Task: estimate the r2SCAN+rVV10 with HSE06 band edges result for F on the Te site (F_{Te}) in CsTe3TmZn [Cmcm] (Wyckoff position 8f (0, 0.38, 0.55), at the chemical potential limit most favorable to the defect).
Answer: formation energy with the Fermi level at midgap 1.58 eV

Q: What does r2SCAN meta-GGA give for Ir3La2Mn(01-12) surface [R-3m] (top layer a half-occupied layer of MnIr, then La)?
A: The displacement of surface iridium atoms away from the middle of the slab is -0.37 Å and the displacement of surface manganese atoms away from the middle of the slab is -0.06 Å.

Task: estimate the DD-RSH-CAM result for Se vacancy in cristobalite-like GeSe2 [I-42d].
Answer: (2+/0) CTL above the VBM 0.62 eV, (2+/0) CTL below the CBM 2.38 eV, (0/1-) CTL above the VBM 1.90 eV, (0/1-) CTL below the CBM 1.10 eV, (1-/2-) CTL above the VBM 1.98 eV and (1-/2-) CTL below the CBM 1.02 eV

Task: estimate the r2SCAN+rVV10 result for FSbSe [P3m1].
Answer: calculated 1L band gap 2.23 eV, calculated minimum direct band gap of the monolayer 2.52 eV and calculated SOC-included band gap Eg of the monolayer 2.13 eV